Calculated properties

Task: estimate the r2SCAN+rVV10 result for Ta2Ni10PoTeSe2 (Amm2).
Answer: ΔH_f -0.3 eV/atom

Q: What does r2SCAN give for Rb3Mo10N15 (Amm2)?
A: The crystal density is 6.63 g cm⁻³, the energy of cohesion is 5.17 eV/atom and the density of states at the Fermi level is 0.31 per eV per atom.

Task: estimate the r2SCAN+rVV10 result for Pd3CuAs8 (R-3).
Answer: volume 18 Å³/atom

Q: What does HSE06 give for CuZnGeO4 (Imma) (remark: the magnetic order is undecided)?
A: The net magnetization is 0.1 μ_B/atom.

Q: What does r2SCAN give for Fe2AlB2 (Cmmm)?
A: The crystal density is 5.88 g cm⁻³ and the density of states at the Fermi level is 0.13 per eV per atom.

Q: What does r2SCAN give for BiOsSe (P21/c)?
A: The elastic shear modulus is 83 GPa and the E is 206 GPa.

Task: estimate the r2SCAN result for TlBi2In3S9 (P21/m).
Answer: K_0 30 GPa

Q: What does HSE06, as a correction to r2SCAN give for a (010)-oriented NdSm2Ta3O12 surface (C2/c) (against: SiC) (remark: 4f levels left out)?
A: The HSE06 depth of the valence band maximum below the vacuum level is 8.28 eV and the E_vac − E_C (HSE06) is 2.62 eV.

Task: estimate the r2SCAN+rVV10 result for CsRb(SH)(SeH) (P4).
Answer: ΔH_f -0.9 eV/atom

Task: estimate the r2SCAN+U ΔSCF, scaled to measurement result for La2LuMgSi2O9F (P1).
Answer: lowest Ce³⁺ 4f–5d absorption energy 3.53 eV and photon energy of Ce(III) 5d-4f luminescence 3.30 eV

Task: estimate the PBEsol result for K2La5In2Te6 (P-3m1).
Answer: crystal density 5.68 g cm⁻³, energy above the lowest-energy combination of other phases -2 meV atom⁻¹ and density of states at the Fermi level 0.16 per eV per atom

Q: What does r2SCAN give for ScGaO3 (C2/m)?
A: The volume is 12 Å³/atom.

Q: What does r2SCAN give for a (112)-oriented VWMn2Fe2AlSi surface (P-4m2) (no spin)?
A: The surface energy is 3.2 J/m^2.

Q: What does r2SCAN give for CdSiN2 (Pna21)?
A: The r2SCAN electronic dielectric constant is 5.25.

Q: What does r2SCAN give for Mg2TiIr2 (I4/mmm)?
A: The elastic shear modulus is 84 GPa and the E is 202 GPa.

Q: What does r2SCAN give for CaTa2O4 (P-6m2)?
A: The computed VBM–CBM gap is 1.4 eV.

Q: What does r2SCAN give for BaNb2Al20 (Fd-3m)?
A: The crystal density is 3.52 g cm⁻³, the energy above the lowest-energy combination of other phases is 65 meV atom⁻¹, the energy of cohesion is 3.93 eV/atom and the density of states at the Fermi level is 0.30 per eV per atom.

Q: What does HSE06 give for LuSiO3 (P4_12_12)?
A: The computed VBM–CBM gap is 5.6 eV.

Task: estimate the DD-RSH-CAM with spin-orbit coupling result for Cu2AlBTe4 (I-4).
Answer: computed DD-RSH-CAM minimum direct gap minus fundamental gap 0.25 eV

Q: What does r2SCAN give for Ta4Ru (I4/m)?
A: The volume is 17 Å³/atom.

Q: What does r2SCAN+rVV10 give for BaTaN2 (P2_1/m)?
A: The crystal density is 8.67 g cm⁻³, the energy of cohesion is 6.30 eV/atom and the density of states at the Fermi level is 0.302 per eV per atom.

Task: estimate the r2SCAN result for GaAl3N4 (P63mc).
Answer: net magnetization 0.0 μ_B/atom

Task: estimate the r2SCAN+rVV10 result for AgMg2AlSe4 (I-42m).
Answer: net magnetization 0.0 μ_B/atom

Q: What does r2SCAN give for Sc15VRu8Pt8 (F-43m) (no spin)?
A: The crystal density is 9.65 g cm⁻³, the energy of cohesion is 5.99 eV/atom and the density of states at the Fermi level is 0.451 per eV per atom.